DFT results

Task: estimate the GGA-PBEsol result for BaSrCuAg (F-43m) (remark: without LO-TO splitting).
Answer: ω_max(Γ) 107 cm^-1

Task: estimate the GGA-PBEsol result for AgPdP (No. 216).
Answer: ρ(300 K) 17.3 μΩ·cm

Task: estimate the HSE06 result for Fe4Sn3 (No. 139).
Answer: volume per atom 18.1 Å3/atom

Q: What does r²SCAN give for PbSn4SeTe4 (I4mm) (+3% biaxial strain in the (100) plane)?
A: The volume per atom is 33.7 Å3/atom.

Q: What does r²SCAN give for Ba10CaLa (No. 139) (biaxially strained by -1% in the (100) plane)?
A: The lattice parameter c is 29.92 angstrom, the density is 3.650 g/cc, the mean nearest-neighbor separation is 4.184 angstrom, the minimum first-shell coordination distance d_min of La is 4.069 angstrom, the largest La–ligand distance in the first coordination shell is 4.113 angstrom and the εzz (z normal to the (100) plane) is 0.420 %.

Q: What does HSE06 give for Ir3Au (No. 166) (biaxially strained by +2% in the (0001) plane)?
A: The minimum optical phonon frequency ω_min at the Γ point (imaginary modes negative) is 63.46 cm^-1.

Q: What does LDA give for CsKSb2SSe3 (No. 1)?
A: The ΘD (elastic) is 128.7 K.

Task: estimate the r²SCAN result for MgZnO2 (No. 187) (uniaxially strained by +0.8% along [1-100]).
Answer: mean κ_lat (T = 300 K) 26.47 W/m-K, in-plane (⊥ c) lattice thermal conductivity at 300 K 23.27 W/m-K, c-axis lattice thermal conductivity at 300 K 32.88 W/m-K and direction-averaged lattice contribution to the thermal conductivity at 300 K with every element isotopically pure 27.52 W/m-K

Q: What does r²SCAN give for YScAg3 (Cmcm)?
A: The average nearest-neighbor distance around Y (CN = 14) is 3.226 angstrom.

Q: What does LDA give for VCr3S6 (No. 148) (remark: not the ground state)?
A: The largest atomic spin magnetic moment is 2.686 μB.

Q: What does r²SCAN give for Ca3Al3Si2NbO14 (P321)?
A: The ⟨ε∞⟩ is 3.157, the polarization-averaged long-wavelength refractive index is 1.777 and the Δn (ne − no) is 0.052.

Task: estimate the mBEEF result for IrPt3 (P4/mmm) (remark: doubtful).
Answer: density of states N(E) averaged over approximately EF ± 0.2 eV 1.388 states/eV per atom

Task: estimate the PET-OMat-S (machine-learned potential) result for Zr3HfCu2 (No. 123).
Answer: second-order elastic constant C44 60.18 GPa, Poisson's ratio from the Hill-averaged bulk and shear moduli 0.334, polycrystalline longitudinal sound velocity 4.342 km s⁻¹, vt (polycrystal) 2.168 km s⁻¹ and ΘD (elastic) 270.7 K

Task: estimate the LDA result for L12 Ni3In.
Answer: volume per atom 12.1 Å3/atom

Q: What does SOGGA11-X give for ZrOSe (No. 129) (same cell size and shape as ZrOS)?
A: The calculated lowest direct band-gap energy E_dir is 2.657 eV.

Q: What does r²SCAN give for Ta3VW4 (P4/mmm)?
A: The density of states N(E) averaged over approximately EF ± 0.2 eV is 0.743 states/eV per atom.

Task: estimate the r²SCAN result for TiMo2AlN4 (No. 156).
Answer: density of states N(E) averaged over approximately EF ± 0.2 eV 0.397 states/eV per atom

Q: What does optB86b-vdW give for titanium monoboride (No. 11)?
A: The density of states N(E) averaged over approximately EF ± 0.4 eV is 0.588 states/eV per atom.

Task: estimate the PET-MAD-S 1.6 (machine-learned potential) result for Li2AgF3 (No. 71).
Answer: minimum optical phonon frequency ω_min at the Γ point (imaginary modes negative) -196.5 cm^-1

Task: estimate the LDA result for NaLi2GaI4 (I4/mmm).
Answer: ΘD (elastic) 184.1 K

Task: estimate the TM result for tantalum arsenide (No. 109).
Answer: ΔHf -0.65 eV atom⁻¹

Task: estimate the HSE06 result for Al2In2PAsSb2 (No. 42) (uniaxially strained by -1% along [100]).
Answer: volume per atom 27.8 Å3/atom

Task: estimate the TM result for TaVPt2 (P4/mmm).
Answer: density of states N(E) averaged over approximately EF ± 0.4 eV 0.727 states/eV per atom and ΔE_mix vs. P4/mmm VPt and P4/mmm TaPt -10.33 meV/atom

Q: What does optB88-vdW give for Mg4IrAgGe2 (P-6m2)?
A: The volume per atom is 18.5 Å3/atom.

Q: What does GGA-PBEsol give for In4PSb3 (No. 115)?
A: The volume per atom is 32.1 Å3/atom.

Q: What does SCAN+rVV10 give for Ga2Al2AsBi3 (No. 156)?
A: The calculated band gap is 0.00 eV.

Q: What does GGA-PBEsol give for BaCaBiH (No. 187)?
A: The ΔHf is -0.78 eV atom⁻¹.

Task: estimate the AM05 result for TiTaMnRu (Cmm2).
Answer: density of states N(E) averaged over approximately EF ± 0.4 eV 0.337 states/eV per atom

Q: What does PET-OMat-S (machine-learned potential) give for tungsten mononitride (No. 186)?
A: The energy relative to the Cm phase is 250.5 meV/atom.

Q: What does MACE-MPA-0 (machine-learned potential) give for Ca5B3O9F (No. 8) (uniaxially strained by -1.5% along [010])?
A: The strain energy per atom is 1.056 meV/atom and the longitudinal stress in uniaxial tension (+) or compression (−) is -1.735 GPa.

Q: What does HSE06 give for antimonselite (antimony(III) selenide)?
A: The calculated band gap is 1.39 eV.
Experiment gives it a band gap of 1.2 eV (orthorhombic, 0 K, approximate).

Q: What does GGA-PBEsol give for Ga2InAsSb2 (No. 44) (under uniaxial strain of +4.5% in the [001] direction, other dimensions fixed)?
A: The minimum optical phonon frequency ω_min at the Γ point (imaginary modes negative) is 45.14 cm^-1.